Computed values

Task: estimate the DFT-r2SCAN result for Ga6Au2Pt (Immm, #71).
Answer: Pt–Ga nearest-neighbor distance 2.56 Å and Au–Ga nearest-neighbor distance 2.63 Å

Task: estimate the DFT-HSE06 result for Cr2BiAgO8 (P-3m1, #164).
Answer: calculated direct gap E_g^dir 3.10 eV, calculated band gap with SOC 2.74 eV and calculated E_g^dir (with SOC) 2.87 eV

Task: estimate the r2SCAN+rVV10 result for NH4NiWSe4 (P1, #1).
Answer: m*_DOS (electrons) 5.1 m_e, N_C (300 K) 2.9e+20 cm⁻³, separation between the lowest conduction band and the next one of the same spin 0.71 eV, effective mass of holes 2.0 m_e, m*_DOS,h 3.3 m_e and effective density of states at the valence band edge at 300 K 1.5e+20 cm⁻³

Task: estimate the DFT-r2SCAN result for AlWSi (P3_212, #153).
Answer: lightness (L*) 72, CIELAB red-green coordinate a* 0.00, yellowness (b*) 3 and CIE 1976 a,b chroma 3